atomic F on the Nb(110) surface, 1.6 F atoms/nm², most stable site by rev-vdW-DF2 → height of F above the clean surface's top atoms 1.42 Å, distance from F to the nearest Nb 2.24 Å, Bader charge of F -0.79 e